Simulation summary

| Compound | Symmetry | Case | Functional | Remark | Result |
|---|---|---|---|---|---|
| In-Ga-O in the amorphous phase (In:Ga at. ratio 1:5) | - | O atom (bonded to 1 In and 2 Ga at 1.80 to 2.46 Å), quenched structure 6, no defects | HSE06 on r2SCAN geometries | such values missed their lab check; a learned potential made the glass | quadrupole coupling C_Q of ¹⁷O -5.12 MHz |
| amorphous HfO₂ with 6.7 F atoms/nm² | - | N atom (bonded to 2 C and Hf) of intact adsorbed HfCp(NMe2)3, at a coverage of 0.84/nm² | PBEsol ΔSCF on r2SCAN+rVV10 geometries | its lab check passed, but had no case like this; one small patch, and a learned potential made the glass; the surface is metastable, as it has a lower form | core-level N 1s binding energy (from the vacuum level of the adsorbate-free surface, calibrated to one measured line) 403.82 eV |
| aqueous cleavage of the Si-O bond of Si(OH)3-OB(OH)3⁻ (a cluster model of borosilicate glass) by F⁻ with NH4⁺ | - | 3 extra explicit H2O, [preassociated etchant] = 1 M, associative mechanism | ωB97M-V/SMD//B3LYP-D4 | this method missed its lab check | Gibbs energy barrier at 25 °C (largest rise from the reactants or any minimum reached first) 44.1 kJ/mol; log10 of the Eyring rate per bond in s⁻¹ (25 °C, 1 mol/L of preassociated etchant) 5.1 |
| amorphous In-Zn oxide (In:Zn = 1:3) | - | Zn atom (bonded to 4 O; 3.05 Å from the defect) at interstitial H (charge -1; as a hydroxyl; nearest metals Zn at 2.4 Å, Zn at 2.4 Å, Zn at 2.7 Å, Zn at 2.8 Å and Zn at 2.9 Å) | HSE06 on r2SCAN geometries | such values missed their lab check; a learned potential made the glass; it may ionize in a larger cell; metals trap two of the electrons, and in HSE06 such forms are almost never as stable as charge +1; includes a lasting rearrangement of the glass | quadrupole coupling C_Q of ⁶⁷Zn -16.5 MHz |
| the aqueous half-reaction [Cu(HO2)(H2O2)(O2)(H2O)] + H2O + e⁻ ⇌ [Cu(HO2)3(H2O)2]⁻ | - | ligand, in any protonation state: peroxide | r2SCAN-D4/SMD//B3LYP-D4 with 12 explicit outer waters | the method's mean absolute error on like measurements is 0.30 V; a ligand is largely a radical, so the oxidation state is only formal; a species may have a lower form; a species often fell apart among outer waters | standard reduction potential vs SHE 0.65 V |
| Ga-Zn-O in the amorphous phase (Ga:Zn at. ratio 1:1) | - | O atom (bonded to 1 Ga and 3 Zn; 2.83 Å from the defect) at an O vacancy holding one H (charge +1; as H on metal; the missing O was bonded to 2 Ga and 2 Zn; nearest metals Ga at 1.8 Å, Ga at 2.1 Å, Zn at 2.4 Å, Zn at 2.4 Å and Zn at 3.5 Å) | DFT (r2SCAN) | not checked against measurements; a learned potential made the glass; without the cell's charged background, about 0.2 eV higher per unit of positive charge; with the core hole its sign may differ | initial-state O 1s binding-energy shift (relative to its element's mean in the defect-free film) 0.33 eV; initial-state O 1s binding-energy shift (relative to the same atom without the defect) -0.05 eV |
| the aqueous cleavage of the Si-O bond of Si(CF3)(OH)2-OSiH3 (a cluster model of a low-k film or a silane's monolayer) by water | - | 3 further explicit waters, in pure water, associative path | B3LYP-D4/C-PCM | this method missed its lab check | Gibbs energy rise at 25 °C (between the two points that set ωB97M-V's barrier) 51.8 kJ/mol |
| cubic rhodium aluminide | Pm3̄m, No. 221 | vacancy-assisted tungsten migration, substitutional on the Al site, paired with V_Al | DFT (r2SCAN) | - | Bader charge of W (at the transition state) 1.00 e; magnetic moment of W (at the transition state) 0.75 μB; relaxation volume (at the transition state) 6.5 Å³; shortest W-Rh distance (at the transition state) 2.31 Å |
| amorphous phase of In-Ga-Zn-O with 3:1:2 cation stoichiometry | - | hydroxyl's H at interstitial H (charge +1) | DFT (r2SCAN) | such values missed their lab check, which had only other elements; a learned potential made the glass; some sites aren't minima in HSE06; some sites include a lasting rearrangement of the glass | size of the quadrupole coupling C_Q of ²H (mean over the 6 sites where its O is bonded to 3 In) 0.250 MHz |
| wurtzite aluminium nitride | - | complex formed by substitutional sulfur on the nitrogen site and substitutional germanium on the aluminum site, q = -1, S = 1/2, approximate Cs symmetry | PBEsol on HSE06 geometries | - | net spin on all the Al atoms 0.27 electrons; net spin on all the Ge atoms 0.37 electrons; net spin on all the N atoms 0.24 electrons; net spin on all the S atoms 0.13 electrons |
| reaction Ti(CH₃)Cl₃* + SiH₃* → Ti(CH₃)Cl₂* + SiH₃Cl* on Si/Ti-terminated C54-TiSi₂(131) (axes a < b < c) | - | - | RPBE//rev-vdW-DF2 | the barrier may be too low, as DFT didn't follow the whole path | activation barrier from the separately adsorbed reactants 1.51 eV |
| P_Mo at the coincidence interface of tetragonal MoSi₂(110) with elemental Ti(0001) | - | one solute atom per 0.71 nm², with Ti strained 2.8% and 2.5% to fit a 4:9 surface-cell match at 0.1° rotation | RPBE | the same calculation in r2SCAN missed its lab check; an idealized interface, with no sites tried inside the Ti; the conductor would break within itself first | Rice-Wang change in the work of separation per solute atom (negative if embrittling) (solute on the MoSi2 fracture surface) 0.48 eV |